trigonal LiBaAlSb2 in P3m1, trigonal by DFT (r2SCAN) → magnetic moment 0.0 μ_B/atom
tetragonal LuSF in P4/nmm, tetragonal by r2SCAN, of the electrons alone, at long wavelengths → RI 2.337, birefringence magnitude 0.300
orthorhombic Cs2PdBr3Cl in Amm2, orthorhombic by r2SCAN+rVV10 → average volume per atom 39 Å^3/atom
hexagonal AgScO2 in P6_3/mmc, hexagonal by DFT-PBE → crystal density 5.44 g/cm3, signed distance to the hull of all other phases (positive above) -26 meV per atom, cohesion energy 5.50 eV/atom
rock-salt SrSe in Fm-3m by r2SCAN+rVV10 → crystal density 4.55 g/cm3, signed distance to the hull of all other phases (positive above) -511 meV per atom, cohesion energy 4.71 eV/atom; vs observed: density = 4.54 g/cm³, cohesive energy = 776 kJ/mol, or 4.02 eV per atom (heats of formation)
orthorhombic sodium tetrahydridogallate in Cmcm, orthorhombic by DFT (r2SCAN) → shear elastic modulus 8.7 GPa, elastic modulus (E) 22 GPa
trigonal PbTa2S2 in P-3m1, trigonal by r2SCAN+rVV10 → magnetic moment 0.0 μ_B/atom
tetragonal GdFe4Si4 in P4/nmm, tetragonal by DFT (r2SCAN) → formation energy from the elements -0.4 eV/atom
cubic Ac2NiPdO6 in Fm-3m, cubic by r2SCAN+U → largest local moment 1.57 μ_B, magnetisation μ0M 0.00 T, energy advantage of parallel spin alignment over the best alternative arrangement -82 meV per magnetic atom
Mg2Al2O5 in P21 by DFT (r2SCAN) → crystal density 2.72 g/cm3, cohesion energy 5.83 eV/atom
half-Heusler ErNiSb in F-43m by hybrid DFT (HSE06) (remark: 4f levels left out) → theoretical smallest direct gap 1.54 eV
rhombohedral KPdCrF6 in R3, rhombohedral by r2SCAN+U fit to orders, mean field → Curie temperature TC in the mean-field approximation (energy-mapping method) 225 K
tetragonal Li2Ni6B in P4/mmm, tetragonal by DFT (r2SCAN) → formation energy from the elements 0.0 eV/atom
rhombohedral lutetium oxide chloride in R-3m, rhombohedral by r2SCAN+rVV10 → theoretical smallest direct gap 5.32 eV
rhombohedral MgMnNi3Cu in R3m, rhombohedral by DFT (r2SCAN) → largest local moment 4.05 μ_B, magnetisation μ0M 0.81 T, absolute DOS spin polarization at EF 48 %, energy advantage of parallel spin alignment over the best alternative arrangement 87 meV per magnetic atom
rhombohedral Li2CoCrO4 in R-3m, rhombohedral by r2SCAN+U → theoretical band gap 2.1 eV